Calculated properties

| formula | symmetry | theory | mean distance from the Pb site to its 6 nearest neighbours [Å] |
|---|---|---|---|
| PbSi3O8 | P2/m | r²SCAN | 2.112 |
| Pb6S5Te | C2/m | HSE | 3.037 |
| Nb2PbSrO8 | C2/m | HSE | 2.148 |
| PbPdS4 | C2/m | r2SCAN+D3(BJ) | 2.662 |
| PbSnSi2O8 | C2/m | r²SCAN | 2.125 |
| PbGe2Te3 | Cm | GGA-PBEsol | 3.168 |
| PbAu | P2_1/m | GGA-PBEsol | 3.027 |
| Pb2PtS6 | C2/m | rVV10 | 2.763 |